First-principles data

DFT-PBEsol predicts that ZrTi2N (zirconium titanium nitride) (Cmmm, No. 65) has a bulk modulus of 148 GPa. hybrid DFT (HSE06) predicts that CuAl3P2Te2 (P-4m2, No. 115) has a bulk modulus of 70 GPa. MACE-MPA-0 (machine-learned potential) gives Ta5VPd2 intermetallic (P-4m2, No. 115) a bulk modulus of 207 GPa. PET-OMat-S (machine-learned potential) predicts that CaGaSn4 (Immm) has a bulk modulus of 40 GPa. MACE-MPA-0 (machine-learned potential) gives Ba5Bi2OSe (P4/mmm, No. 123) a bulk modulus of 30 GPa. rVV10 gives C26H16Se2 (P2/c, No. 13) a bulk modulus of 13 GPa. SevenNet-0 (machine-learned potential) predicts that UCuAs2 (uranium copper arsenide) (P4/nmm, No. 129) has a bulk modulus of 107 GPa. SevenNet-l3i5 (machine-learned potential) gives RbKNaP (rubidium potassium sodium phosphide) (P63mc, No. 186) a bulk modulus of 17 GPa.